Calculated properties

crystal	symmetry	case	theory	minimum Te–Te separation [Å]
K8Au2TeCl5	Cmmm	far pair	r2SCAN	6.504
ordered Ag$_2$BiSbTe$_{0.5}$Se$_{3.5}$	P1	close pair	r2SCAN	3.868